{"formula": "BaCdO", "sg": "P4/nmm", "case": "(110) surface plane", "xc": "r²SCAN", "remark": "on (110), N next to Ba, H to Ba and O", "energy barrier for NH3 dissociation from the molecularly adsorbed state (r²SCAN) [eV]": 0.37, "r2SCAN transition-state energy for NH3 dissociation [eV]": -0.15}
{"formula": "GaTe3Y4", "sg": "P2/c", "case": "(10-1) surface plane", "xc": "r²SCAN", "remark": "on (10−1), N next to Y, H to Ga and Y", "energy barrier for NH3 dissociation from the molecularly adsorbed state (r²SCAN) [eV]": 0.96, "r2SCAN transition-state energy for NH3 dissociation [eV]": -0.13, "energy of dissociatively adsorbed NH3 with adjacent fragments, using the r²SCAN functional [eV]": -1.12}
{"formula": "AlAu2InTh", "sg": "P4/nmm", "case": "(112) surface plane", "xc": "r²SCAN", "remark": "on (112), N next to Th, H to Au and Th", "energy barrier for NH3 dissociation from the molecularly adsorbed state (r²SCAN) [eV]": 0.88, "r2SCAN transition-state energy for NH3 dissociation [eV]": -0.33, "energy of dissociatively adsorbed NH3 with adjacent fragments, using the r²SCAN functional [eV]": -1.05}
{"formula": "Ni4SiY", "sg": "Cmmm", "case": "(110) surface plane", "xc": "r²SCAN", "remark": "on the YNi side of (110), nearest to Ni", "energy barrier for NH3 dissociation from the molecularly adsorbed state (r²SCAN) [eV]": 0.59, "r2SCAN transition-state energy for NH3 dissociation [eV]": -0.35, "energy of dissociatively adsorbed NH3 with adjacent fragments, using the r²SCAN functional [eV]": -2.51}
{"formula": "C4Hf3U", "sg": "Pm-3m", "case": "(100) surface plane", "xc": "r²SCAN", "remark": "on the UHfC2 side of (100), N next to U, H to C and U", "energy barrier for NH3 dissociation from the molecularly adsorbed state (r²SCAN) [eV]": 0.68, "r2SCAN transition-state energy for NH3 dissociation [eV]": -0.03}
{"formula": "Ba4GeO3", "sg": "P21/m", "case": "(103) surface", "xc": "r²SCAN", "remark": "on (103), nearest to O", "energy barrier for NH3 dissociation from the molecularly adsorbed state (r²SCAN) [eV]": 0.45, "r2SCAN transition-state energy for NH3 dissociation [eV]": -0.35, "energy of dissociatively adsorbed NH3 with adjacent fragments, using the r²SCAN functional [eV]": -0.62}
{"formula": "As3Ba5", "sg": "P63/mcm", "case": "(0001) surface plane", "xc": "r²SCAN", "remark": "on (0001), N next to Ba, H to As and Ba", "energy barrier for NH3 dissociation from the molecularly adsorbed state (r²SCAN) [eV]": 0.76, "r2SCAN activation energy for NH3 dissociation from the gas phase [eV]": 0.17, "r2SCAN transition-state energy for NH3 dissociation [eV]": 0.17}
{"formula": "CSe4Y5", "sg": "I4/m", "case": "(001) surface plane", "xc": "r²SCAN", "remark": "on (001), N next to Y, H to C and Y", "energy barrier for NH3 dissociation from the molecularly adsorbed state (r²SCAN) [eV]": 0.67, "r2SCAN transition-state energy for NH3 dissociation [eV]": -0.25}
{"formula": "As3Sc4Se", "sg": "P-6m2", "case": "(10-10) surface plane", "xc": "r²SCAN", "remark": "on the As side of (10−10), N next to Sc, H to As and Sc", "energy barrier for NH3 dissociation from the molecularly adsorbed state (r²SCAN) [eV]": 0.91, "r2SCAN transition-state energy for NH3 dissociation [eV]": -0.33, "energy of dissociatively adsorbed NH3 with adjacent fragments, using the r²SCAN functional [eV]": -0.81}
{"formula": "NaY4GaS4", "sg": "I4/m", "case": "(310) surface", "xc": "r²SCAN", "remark": "on (310), N next to Y, H to Ga and Y", "energy barrier for NH3 dissociation from the molecularly adsorbed state (r²SCAN) [eV]": 0.73, "r2SCAN transition-state energy for NH3 dissociation [eV]": -0.26}
{"formula": "Fe3Al3Si2", "sg": "P-1", "case": "(10-1) surface", "xc": "r²SCAN", "remark": "on (10−1), N next to Al, H to Si", "energy barrier for NH3 dissociation from the molecularly adsorbed state (r²SCAN) [eV]": 0.85, "r2SCAN transition-state energy for NH3 dissociation [eV]": -0.37}
{"formula": "Mg2Si2TeY2", "sg": "P63/mmc", "case": "(0001) surface plane", "xc": "r²SCAN", "remark": "on (0001), N next to Mg, H to Mg and Si", "energy barrier for NH3 dissociation from the molecularly adsorbed state (r²SCAN) [eV]": 1.22, "r2SCAN activation energy for NH3 dissociation from the gas phase [eV]": 0.32, "r2SCAN transition-state energy for NH3 dissociation [eV]": 0.32}
{"formula": "Ba2BiO", "sg": "I4/mcm", "case": "(100) surface plane", "xc": "r²SCAN", "remark": "on (100), N next to Ba, H to Ba and O", "energy barrier for NH3 dissociation from the molecularly adsorbed state (r²SCAN) [eV]": 0.30, "r2SCAN transition-state energy for NH3 dissociation [eV]": -0.32}
{"formula": "As3Sr3Yb2", "sg": "P63/mcm", "case": "(10-10) surface plane", "xc": "r²SCAN", "remark": "on the Sr side of (10−10), next to Yb", "energy barrier for NH3 dissociation from the molecularly adsorbed state (r²SCAN) [eV]": 0.46, "r2SCAN transition-state energy for NH3 dissociation [eV]": -0.26}
{"formula": "GeLa4N3", "sg": "P21/m", "case": "(103) surface plane", "xc": "r²SCAN", "remark": "on (103), N next to La, H to Ge and La", "energy barrier for NH3 dissociation from the molecularly adsorbed state (r²SCAN) [eV]": 0.54, "r2SCAN transition-state energy for NH3 dissociation [eV]": -0.41, "energy of dissociatively adsorbed NH3 with adjacent fragments, using the r²SCAN functional [eV]": -1.54}
{"formula": "AgCaGe", "sg": "Pnma", "case": "(100) surface plane", "xc": "r²SCAN", "remark": "on (100), N next to Ca, H to Ca and Ge", "energy barrier for NH3 dissociation from the molecularly adsorbed state (r²SCAN) [eV]": 0.74, "r2SCAN transition-state energy for NH3 dissociation [eV]": -0.22}
{"formula": "BaMg2AsN", "sg": "Cmcm", "case": "(112) surface", "xc": "r²SCAN", "remark": "on (112), N next to Mg, H to Ba, Mg and N", "energy barrier for NH3 dissociation from the molecularly adsorbed state (r²SCAN) [eV]": 0.19, "r2SCAN transition-state energy for NH3 dissociation [eV]": -0.68}
{"formula": "B2Ni13Sc3", "sg": "P6/mmm", "case": "(0001) surface plane", "xc": "r²SCAN", "remark": "on the ScNi2 side of (0001), N next to Ni and Sc, H to Ni", "energy barrier for NH3 dissociation from the molecularly adsorbed state (r²SCAN) [eV]": 0.80, "r2SCAN transition-state energy for NH3 dissociation [eV]": -0.3}
{"formula": "AlGaGe2Li2", "sg": "P-4m2", "case": "(112) surface plane", "xc": "r²SCAN", "remark": "on (112), N next to Al and Li, H to Ge and Li", "energy barrier for NH3 dissociation from the molecularly adsorbed state (r²SCAN) [eV]": 0.82, "r2SCAN transition-state energy for NH3 dissociation [eV]": -0.15}
{"formula": "C3Hf4N", "sg": "Pm-3m", "case": "(100) surface plane", "xc": "r²SCAN", "remark": "on the HfC side of (100), N next to Hf, H to C and Hf", "energy barrier for NH3 dissociation from the molecularly adsorbed state (r²SCAN) [eV]": 0.85, "r2SCAN transition-state energy for NH3 dissociation [eV]": -0.08}
{"formula": "AlHfNi14", "sg": "P4/mmm", "case": "(101) surface plane", "xc": "r²SCAN", "remark": "on the HfNi7 side of (101), N next to Hf, H to Hf and Ni", "energy barrier for NH3 dissociation from the molecularly adsorbed state (r²SCAN) [eV]": 0.75, "r2SCAN transition-state energy for NH3 dissociation [eV]": -0.6}
{"formula": "CdNiSn2Yb2", "sg": "Pmc21", "case": "(011) surface plane", "xc": "r²SCAN", "remark": "on the Yb2NiSn side of (011), N next to Yb, H to Ni and Yb", "energy barrier for NH3 dissociation from the molecularly adsorbed state (r²SCAN) [eV]": 0.68, "r2SCAN transition-state energy for NH3 dissociation [eV]": -0.32, "energy of dissociatively adsorbed NH3 with adjacent fragments, using the r²SCAN functional [eV]": -1.43}
{"formula": "Ga3Al5Ge6SiAs9", "sg": "Cm", "case": "(010) surface", "xc": "r²SCAN", "remark": "on (010), N next to Al, H to Ge", "energy barrier for NH3 dissociation from the molecularly adsorbed state (r²SCAN) [eV]": 0.89, "r2SCAN transition-state energy for NH3 dissociation [eV]": -0.74, "energy of dissociatively adsorbed NH3 with adjacent fragments, using the r²SCAN functional [eV]": -1.36}
{"formula": "SiTe3Y4", "sg": "P2/c", "case": "(121) surface plane", "xc": "r²SCAN", "remark": "on (121), N next to Y, H to Si and Y", "energy barrier for NH3 dissociation from the molecularly adsorbed state (r²SCAN) [eV]": 1.02, "r2SCAN transition-state energy for NH3 dissociation [eV]": -0.05, "energy of dissociatively adsorbed NH3 with adjacent fragments, using the r²SCAN functional [eV]": -0.77}
{"formula": "Ba5Ge3O", "sg": "P4/ncc", "case": "(100) surface", "xc": "r²SCAN", "remark": "on (100), N next to Ba, H to Ba and Ge", "energy barrier for NH3 dissociation from the molecularly adsorbed state (r²SCAN) [eV]": 0.66, "r2SCAN transition-state energy for NH3 dissociation [eV]": -0.04}
{"formula": "Bi2HfSc", "sg": "P-3m1", "case": "(10-10) surface plane", "xc": "r²SCAN", "remark": "on (10−10), N next to Hf and Sc, H to Hf", "energy barrier for NH3 dissociation from the molecularly adsorbed state (r²SCAN) [eV]": 0.93, "r2SCAN transition-state energy for NH3 dissociation [eV]": -0.28, "energy of dissociatively adsorbed NH3 with adjacent fragments, using the r²SCAN functional [eV]": -1.35}
{"formula": "MgTiVO4", "sg": "P4122", "case": "(001) surface", "xc": "r²SCAN", "remark": "on (001), N next to V, H to Mg", "energy barrier for NH3 dissociation from the molecularly adsorbed state (r²SCAN) [eV]": 1.15, "r2SCAN transition-state energy for NH3 dissociation [eV]": -0.1}
{"formula": "La22OTe46ThY", "sg": "P1", "case": "(001) surface plane", "xc": "r²SCAN", "remark": "on the OTe11 side of (001), N next to Th, H to La and O", "energy barrier for NH3 dissociation from the molecularly adsorbed state (r²SCAN) [eV]": 0.40, "r2SCAN transition-state energy for NH3 dissociation [eV]": -0.76}
{"formula": "CaSiZn", "sg": "P63/mmc", "case": "(0001) surface plane", "xc": "r²SCAN", "remark": "on (0001), N next to Ca, H to Ca and Si", "energy barrier for NH3 dissociation from the molecularly adsorbed state (r²SCAN) [eV]": 0.60, "r2SCAN transition-state energy for NH3 dissociation [eV]": -0.26, "energy of dissociatively adsorbed NH3 with adjacent fragments, using the r²SCAN functional [eV]": -1.70}